Calculated properties

formula  system  method  remark  reacting H-N distance at the transition state [Å]  reacting C-H distance at the transition state [Å]  reacting C-Ti distance at the transition state [Å]
clean (100) surface of TiN  reaction Ru(acac)2(CO)2 → C12H13O6Ru* + H* (by C-H scission, with the H going to the surface's N; Ru(acac)2(CO)2 = bis(acetylacetonato)dicarbonylruthenium) at a full inhibitor layer of aniline (bound by aniline → C6H6N* + ½ H2; 4.5 per nm²), less one molecule per cell,, A = 1.78 nm² per cell  r2SCAN+rVV10  an unconfirmed saddle  1.20  1.52  2.24